{"compound": "surface reaction CHNH2_ads → CHNH_ads + H_ads on single-crystal Mo(110)", "method": "harmonic transition-state theory on RPBE//rev-vdW-DF2", "log10 of the forward rate constant in s⁻¹ (200 °C)": 6.0, "log10 of the forward rate constant in s⁻¹ (300 °C)": 7.3, "log10 of the forward rate constant in s⁻¹ (400 °C)": 8.2, "log10 of the backward rate constant in s⁻¹ (300 °C, per site at unit coverages)": -2.8}
{"compound": "the reaction CH2C* + O* → CHC* + OH* on Ru(10-15)", "method": "harmonic transition-state theory on optB88-vdW//rev-vdW-DF2", "remark": "the same calculation in rev-vdW-DF2 missed its lab check on barriers", "log10 of the forward rate constant in s⁻¹ (200 °C, per site at unit coverages)": -1.8, "log10 of the forward rate constant in s⁻¹ (300 °C, per site at unit coverages)": 0.8, "log10 of the forward rate constant in s⁻¹ (400 °C, per site at unit coverages)": 2.7, "log10 of the backward rate constant in s⁻¹ (300 °C, per site at unit coverages)": -0.3}